ThVS3 (space group Pnma, orthorhombic)
functional: r2SCAN
largest atomic moment: 2.20 μB
magnetisation: 0.00 T
lead of parallel spins over the best other order: -24 meV per magnetic atom

MnVF6 (space group P-1, triclinic)
functional: r2SCAN+U
density: 3.44 g/cm³

BaNiSn3 (space group I4mm, tetragonal)
functional: r2SCAN
density: 7.16 g/cm³
energy above competing phases: 10 meV/atom
cohesive energy: 3.79 eV/atom
states at Fermi level: 0.38 per eV per atom

K2Ga2GeAs4 (space group Ibam, orthorhombic)
functional: r2SCAN
energy of formation: -0.47 eV/atom

LiReO3 (space group Pnma, orthorhombic)
functional: r2SCAN
density: 7.98 g/cm³
cohesive energy: 5.38 eV/atom
states at Fermi level: 0.332 per eV per atom

C8H6O4S2 (space group P-1, triclinic)
functional: r2SCAN+D4
energy of formation: -0.40 eV/atom

Na2TiCl4 (space group Pbam, orthorhombic)
functional: PBEsol+DMFT at 600 K, paramagnetic
largest instantaneous local moment along one axis by DMFT: 2.07 μB
paramagnet's largest lasting local moment along one axis by DMFT: 2.0 μB
gap of the paramagnet by DMFT: 2.0 eV

Na4MnOF4 (space group P3m1, trigonal)
functional: r2SCAN+U
largest atomic moment: 3.98 μB
magnetisation: 0.00 T

Ra2LuNbO6 (space group Fm-3m)
functional: G0W0 with the Bethe-Salpeter equation (from r2SCAN)
computed optical gap by G0W0 and the Bethe-Salpeter equation: 4.07 eV
energy of the lowest direct exciton by G0W0 and the Bethe-Salpeter equation: 4.09 eV
computed binding energy of the exciton that the optical gap counts: 0.76 eV

Ac2MnMoO6 (space group P21/c, monoclinic)
functional: r2SCAN
energy of formation: -2.90 eV/atom

GdAuBi (space group F-43m, cubic)
functional: r2SCAN
volume: 27.9 Å³/atom

Na2GeP2 (space group Ibam, orthorhombic)
functional: DD-RSH-CAM with spin-orbit coupling
computed band gap: 1.83 eV

Na4VO4Cl (space group P4/nmm, tetragonal)
functional: PBE
net moment: 0.00 μB/atom

Sr3Bi2Co2O9 (space group Imm2, orthorhombic)
functional: r2SCAN
largest atomic moment: 2.52 μB
magnetisation: 0.00 T
size of the spin polarisation at Fermi level: 0.0 %
lead of parallel spins over the best other order: -167 meV per magnetic atom

perovskite KUO3
functional: r2SCAN+U
energy of formation: -3.18 eV/atom
observed: formation enthalpy = -1522.9 kJ/mol (powder, 298.15 K, solution calorimetry)

CoThI5Br (space group P-1, triclinic)
functional: r2SCAN+U
largest atomic moment: 2.65 μB
magnetisation: 0.00 T
lead of parallel spins over the best other order: -1 meV per magnetic atom